compound & symmetry & functional & remark & highest zone-center phonon frequency [cm⁻¹] \\
\hline
tetragonal NiCuIn4 & No. 123 & PBEsol & without LO-TO splitting & 196 \\